First-principles data

Compound	Space group	System	Method	Mean atomic volume [Å³ per atom]
KAgF2	P63/mmc, #194	+3% biaxial strain in the (11-20) plane	DFT-r2SCAN	16.7
BaSbAs	Amm2, #38	at 3 GPa	DFT-PBEsol	29.2